DFT results

orthorhombic Zr2Bi2O7 in P2_12_12_1; DFT (r2SCAN); net spin moment: 0.00 μ_B/atom
orthorhombic Li2BC11 in Pmm2; DFT (r2SCAN); net spin moment: 0.00 μ_B/atom
LaZnPO in R-3m; hybrid DFT (HSE06); net spin moment: 0.00 μ_B/atom
orthorhombic RuRaO4 in Pnma; DFT (r2SCAN); net spin moment: 0.00 μ_B/atom
tetragonal InZn2CuS4 in I-4; hybrid DFT (HSE06); net spin moment: 0.00 μ_B/atom
trigonal TiO2 in P-3m1; B3LYP; net spin moment: 0.00 μ_B/atom
trigonal GeSe2O8 in P-3; r2SCAN+D4; net spin moment: 0.00 μ_B/atom
spinel Y2CaS4; DFT (r2SCAN); net spin moment: 0.00 μ_B/atom
tetragonal Mg4CuO5 in I4/m; r2SCAN+U; net spin moment: 0.00 μ_B/atom
triclinic Al2Si2O7 in P-1; hybrid DFT (HSE06); net spin moment: 0.00 μ_B/atom
AgVO3 in R3c; r2SCAN+rVV10; net spin moment: 0.00 μ_B/atom
Sc2Ti5Ge2N10 in P-3m1; r2SCAN+rVV10; net spin moment: 0.00 μ_B/atom